Simulation summary

hexagonal Hf4N2AsS [P-6m2], constrained to the Hf4C2AsS lattice by DFT (PBEsol) → electronic density of states near the Fermi level (within about 0.2 eV) 0.375 states/eV per atom